Simulation summary

With HSE06, we obtain for Sr3Ga2As4 in C2/c a calculated least direct gap of 1.46 eV.
Calculations on Ga2Se5 in Cc with HSE06 yield a calculated least direct gap of 2.28 eV and a calculated band gap with spin-orbit coupling of 2.10 eV.
With HSE06, we obtain for ordered GeTe0.25S0.75 in P-1 a calculated least direct gap of 1.47 eV.
With HSE06, we obtain for In4Se5S in C2/m a calculated least direct gap of 0.51 eV and a calculated band gap with spin-orbit coupling of 0.28 eV.